First-principles data

| crystal | space group | case | functional | remark | (+/0) level relative to the valence band maximum [eV] | (+/0) level's depth below the conduction band minimum [eV] |
|---|---|---|---|---|---|---|
| LuNbO<sub>4</sub> (lutetium niobium oxide) | P2/c, monoclinic | Cl replacing O, at (x, y, z) = (0.25, 0.07, 0.59), Wyckoff 4g | HSE06 | further charges may be stable | 3.88 | 1.09 |